First-principles data

TaNbNi (space group Fmmm) / HSE / density of states within about 0.4 eV of the Fermi level: 0.727 states/eV per atom
Cu6NbO8 (space group Fm-3m), neutral copper monovacancy, 30-atom cell / GGA-PBEsol / density of states within about 0.4 eV of the Fermi level: 0.408 states/eV per atom
CrIr2Rh (space group Amm2) / r2SCAN+rVV10 / density of states within about 0.4 eV of the Fermi level: 0.893 states/eV per atom / spin polarisation near the Fermi level: 29.90 % / largest spin moment on one atom: 2.348 μB
BaIrO3 (space group P63mc) / r²SCAN / density of states within about 0.4 eV of the Fermi level: 0.448 states/eV per atom
Ti5In2Bi (space group I4/mmm), cadmium on the indium site, 1 in 8 / r2SCAN+SOC / density of states within about 0.4 eV of the Fermi level: 0.917 states/eV per atom
LaCoPdSb2 (space group Cmme), manganese on the cobalt site, 1 in 6 / r²SCAN (remark: doubtful) / density of states within about 0.4 eV of the Fermi level: 0.481 states/eV per atom / spin polarisation near the Fermi level: -2.71 % / net spin moment of the cell: 2.988 μB / largest spin moment on one atom: 3.649 μB
HfZrNb2N4 (space group P3m1), tungsten on the niobium site (site 1 of 2), 1 in 8 / GGA-PBEsol / density of states within about 0.4 eV of the Fermi level: 0.276 states/eV per atom
Pd12Au3Bi (space group P4/mmm) / TM / density of states within about 0.4 eV of the Fermi level: 1.102 states/eV per atom
Mg6IrBi2 (space group P31m), Ag substituting for Ir, 1 in 6 / vdW-DF-C09 / density of states within about 0.4 eV of the Fermi level: 0.334 states/eV per atom
Hf4NbCN4 (space group Cm) / GGA-PBEsol / density of states within about 0.4 eV of the Fermi level: 0.320 states/eV per atom
Cu2Sn (space group P4/nmm), bismuth on the tin site, 1 in 8 / GGA-PBEsol / density of states within about 0.4 eV of the Fermi level: 0.316 states/eV per atom
Zr2PdAl (space group P4/mmm), Hf substituting for Zr, 1 in 16 / HISS / density of states within about 0.4 eV of the Fermi level: 0.614 states/eV per atom